[B2GP-PLYP-D3(BJ)//ωB97X-D3(BJ)] the gas-phase dissociative electron attachment e⁻ + Pd(allyl)(NH2) → Pd(allyl) + NH2⁻ (remark: not checked against measurements): thermodynamic threshold (T = 0 K) = 2.40 eV